Computed values

Q: What does optB88-vdW//rev-vdW-DF2 give for the reaction SiHBr3* → SiBr3* + H* on Mo/Si-terminated tetragonal MoSi2(110) (remark: not checked against measurements)?
A: The reaction energy with each species adsorbed separately is 0.05 eV.

Task: estimate the HSE06 ΔSCF on r2SCAN+rVV10 geometries result for a C atom (bonded to 3 H and Hf, and to Si of the surface) of intact adsorbed HfCp2Me2 on dried amorphous SiO2, with strained, exposed Si and 1.4 free OH per nm² (coverage 0.69 per nm²) (remark: not checked against measurements; one small patch, and a learned potential made the glass; the surface is metastable, as it has a lower form; partly dissociated, with a bond stretched by over 18%; at best metastable, as a reacted form is lower).
Answer: core-level C 1s binding-energy shift (relative to C bonded to 3 H and Hf in gaseous HfCp2Me2) 2.64 eV

Task: estimate the RPBE on r2SCAN geometries result for one impact of a neutral 25 eV C atom on bare Si(100), with buckled dimers (p(2×2)) (incident along the normal, aimed at a point 0.1 Å from the highest Si atom, on a line that passes 0.10 Å from Si at the top and 1.82 Å from Si 1.4 Å below the top, slab at 0 K) (remark: not checked against measurements; not converged with the k-mesh; one trajectory, not a mean).
Answer: energy of the relaxed post-impact slab and all outgoing species at rest, relative to the initial slab plus the isolated projectile 4.54 eV

Q: What does r2SCAN give for an O atom (bonded to 3 Ga; to 4 Ga without the defect; 3.84 Å from the defect) at interstitial H (charge +1; as a hydroxyl; nearest metals Ga at 2.4 Å, Ga at 2.4 Å, Ga at 2.4 Å, Ga at 2.5 Å and Ga at 2.9 Å) in amorphous Ga-Zn-O with Ga:Zn = 5:1 (remark: such values missed their lab check; a learned potential made the glass)?
A: The oxygen-17 quadrupolar coupling C_Q is 4.09 MHz and the asymmetry ηQ of the quadrupole coupling tensor is 0.57.

Task: estimate the r2SCAN result for the Mg–Ti complex (MgHf–TiHf) in ordered Hf0.5Zr0.5O2 [Pc, monoclinic] (polar orthorhombic phase, alternating Hf/Zr (001) layers, charge state -2).
Answer: 2-atom average of the O net atomic charge (Bader) at 3.0 Å from the defect center -1.36 e, q_Bader(O) for one atom 3.2 Å from the defect center -1.29 e, q_Bader(Zr) for one atom 3.3 Å from the defect center 2.65 e, q_Bader(O) for one atom 3.7 Å from the defect center -1.32 e, q_Bader(O) for one atom 3.8 Å from the defect center -1.36 e and 2-atom average of the O net atomic charge (Bader) at 3.9 Å from the defect center -1.32 e

Q: What does r2SCAN+rVV10 give for monoclinic (P21/c) Hf0.5Zr0.5O2 with Sc on 6.25% of the cation sites and H on 3.12% of the anion sites (stress-free, one quasi-random Hf15Zr15Sc2O62H2 cell)?
A: The mean Bader charge on Sc atoms is 2.11 e, the mean Bader charge on Hf atoms is 2.72 e, the mean Bader charge on Zr atoms is 2.68 e, the mean Bader charge on O atoms is -1.35 e and the mean Bader charge on H atoms is -0.63 e.

Task: estimate the LAK on r2SCAN geometries result for an O atom (bonded to 1 Ga and 3 Zn at 1.87 to 2.23 Å) in amorphous Ga-Zn-O with Ga:Zn = 1:1 (no defects, quench #3) (remark: such values missed their lab check; a learned potential made the glass).
Answer: oxygen-17 quadrupolar coupling C_Q -2.39 MHz

Task: estimate the optB88-vdW//rev-vdW-DF2 result for the decomposition of SiH3Cl* to SiH3* + Cl* over silicon-terminated NiSi2(111) with preadsorbed nickel (15.6 atoms/nm²) (simulation cell of 1.15 nm² in the surface plane) (remark: not checked against measurements).
Answer: reaction energy with each species adsorbed separately -0.07 eV

Q: What does r2SCAN give for C on As's site next to Se on As's site in zinc-blende GaAs [F-43m] (charge 0, atom: C with 4 Ga at 2.02 to 2.06 Å, part of the defect)?
A: The C Bader charge q (ground state) is -1.24 e.

Task: estimate the LAK with a full core hole on r2SCAN geometries result for an O atom (neighbours Ga at 1.86 Å (which has 4 O), Zn at 2.02 Å (3 O), Zn at 2.03 Å (5 O), Zn at 2.15 Å (4 O); 2.67 Å from the defect) at an O vacancy (charge 0; the missing O was bonded to 1 Ga and 3 Zn; nearest metals Zn at 1.5 Å, Ga at 1.7 Å, Zn at 2.2 Å, Zn at 2.2 Å and Zn at 3.3 Å) in amorphous Ga-Zn-O with Ga:Zn = 1:2 (broadening = 1 eV, energy calibrated to expt. ZnO peak) (remark: not checked against measurements; a learned potential made the glass).
Answer: oxygen K-edge photoabsorption cross section at peak 1 of 2 1.02 Mb and O K-edge absorption cross section at the 2nd of 2 peaks 0.81 Mb

Task: estimate the r2SCAN with HSE06 band edges result for a Cl substitutional on S (ClS) in ordered ZnSe0.25S0.75 [P-43m, cubic] (ordered alloy) (remark: the host's gap may be too narrow; this method missed its lab check).
Answer: transition level ε(1+/1−) measured from the VBM 2.87 eV and transition level ε(1+/1−) measured down from the CBM 0.16 eV

Q: What does r2SCAN ΔSCF on r2SCAN+rVV10 geometries give for a surface O atom (bonded to 3 Zn, and to Si of the adsorbate; 0.1 Å below the adsorbate-free surface's top heavy atom) beside reacted Si2H6 (split into H4Si2 (on O and Zn) and 2 × H (on Zn)) on bare wurtzite ZnO(10-10) surface (adsorption density 0.75 nm⁻²) (remark: its lab check passed, but had no case like this; other products may be lower)?
A: The O 1s BE (vs. E_vac of the adsorbate-free surface, one-point calibration to experiment) is 536.55 eV, the O 1s CLS relative to the substrate component is 1.08 eV, the initial-state term of ΔEB(O 1s) relative to the substrate line is 0.57 eV and the final-state contribution to the O 1s core-level shift relative to the substrate peak is 0.51 eV.

Task: estimate the r2SCAN+rVV10 result for the band of the C-H stretch of CH3 bonded to N (the 3rd highest in wavenumber of 3 such; 2 modes per cell) at the reacting site after the step SiMe3(NMe2) → SiMe3* + NMe2* on bare MgO(100) (1.4 nm² cell) (remark: such values missed their lab check in r2SCAN+rVV10; the product may have lower forms).
Answer: intensity-weighted mean harmonic frequency 2691 cm⁻¹, Morse-estimated fundamental ν01 2560 cm⁻¹ and harmonic frequency with H replaced by D 1961 cm⁻¹

Task: estimate the r2SCAN-D4//ωB97X-D3(BJ) result for the gas-phase protolysis MoHCp(CO)3 + HI → MoHI(CO)3 + CpH (remark: the same calculation in ωB97M-V missed its lab check on activation energies).
Answer: activation enthalpy at 298 K relative to the separated reactants on the singlet surface 123.9 kJ mol⁻¹

Q: What does r2SCAN+rVV10 give for a parallel bilayer of CdI2-type CaBr2 sliding from AbC AbC to AbC BcA stacking (site letters run upward through the stack, cations lowercase and anions uppercase)?
A: The cell parameter a (kept at the isolated-layer value) is 4.223 angstrom.

Task: estimate the LAK on r2SCAN geometries result for an O atom (bonded to 2 In and 2 Ga; 2.81 Å from the defect) at an O vacancy (charge 0; the missing O was bonded to 2 In and 1 Ga; nearest metals Ga at 1.5 Å, In at 1.8 Å, In at 2.3 Å, Ga at 3.4 Å and Ga at 3.4 Å) in amorphous In-Ga-O with In:Ga = 1:2 (remark: such values missed their lab check; a learned potential made the glass).
Answer: oxygen-17 quadrupolar coupling C_Q 5.15 MHz